* ordered Ga0.25Al0.75P (1 1 0) surface (space group P-43m, cubic): r2SCAN meta-GGA surface energy σ 1.01 J/m^2
* Al2Ti5N3 (01-15) surface (space group R-3m, rhombohedral): r2SCAN meta-GGA surface energy σ 1.98 J/m^2
* Cu3AsS4 (space group Pmn21), (120) surface: r2SCAN meta-GGA surface energy σ 0.28 J/m^2
* Ca3Al3TaSi2O14 (space group P321), (10-10) surface: r2SCAN meta-GGA surface energy σ 1.13 J/m^2
* Ag2ZnGeTe4 (1 0 3) surface (space group I-4, tetragonal): r²SCAN+rVV10 surface energy σ 0.47 J/m^2
* NbPd7 (1 1 6) surface (space group I4/mmm, tetragonal): r2SCAN meta-GGA surface energy σ 1.78 J/m^2
* NbW3Mo2 (space group Imma), (121) surface: r2SCAN meta-GGA surface energy σ 3.47 J/m^2
* ordered BeGe0.5Si0.5N2 (1 1 0) surface (space group I-4, tetragonal): r²SCAN+rVV10 surface energy σ 2.76 J/m^2
* YGa3 (10-12) surface (space group P6_3/mmc, hexagonal): r2SCAN meta-GGA surface energy σ 1.14 J/m^2
* AgCuHgGeTe4 (1 2 3) surface (space group I-4, tetragonal): r²SCAN+rVV10 surface energy σ 0.46 J/m^2
* Bi2MgSnO6 (space group P21/c), (001) surface: r²SCAN+rVV10 surface energy σ 1.13 J/m^2
* B6As (02-21) surface (space group R-3m, rhombohedral): r²SCAN+rVV10 (remark: may be polar) surface energy σ 2.96 J/m^2
* CsCuO (1 1 0) surface (space group I4/mmm, tetragonal): r2SCAN meta-GGA surface energy σ 0.21 J/m^2
* CaTi2SnO6 (space group Pmc21), (100) surface: r²SCAN+rVV10 surface energy σ 0.71 J/m^2
* Zn3MnS4 (10-10) surface (space group P3m1, trigonal): r²SCAN+rVV10 surface energy σ 0.65 J/m^2
* Sc2O3 (space group R-3c), (11-20) surface: r2SCAN meta-GGA surface energy σ 1.67 J/m^2
* ZrS (0 0 1) surface (space group P4/nmm, tetragonal): r2SCAN meta-GGA surface energy σ 0.35 J/m^2
* Hf5Al3N (21-31) surface (space group P6_3/mcm, hexagonal): r2SCAN meta-GGA surface energy σ 2.09 J/m^2
* ordered ScIn1.5Al0.5 (1 0 0) surface (space group Cmmm, orthorhombic): r2SCAN meta-GGA surface energy σ 1.13 J/m^2
* Ni3InGa2 (30-31) surface (space group P6/mmm, hexagonal), NSP calculation: GGA-PBEsol surface energy σ 1.65 J/m^2
* Ag8SiS6 (space group Pna21), (010) surface: r2SCAN meta-GGA (remark: perhaps lowered by a distortion) surface energy σ 0.32 J/m^2
* Na2HgGeTe4 (1 0 0) surface (space group I-42m, tetragonal): r2SCAN meta-GGA surface energy σ 0.17 J/m^2
* Ba2YF7 (1 0 -1) surface (space group C2/c, monoclinic): r2SCAN meta-GGA surface energy σ 0.47 J/m^2
* Li2ZnGeO4 (1 0 -2) surface (space group Pc, monoclinic): r²SCAN+rVV10 surface energy σ 1.29 J/m^2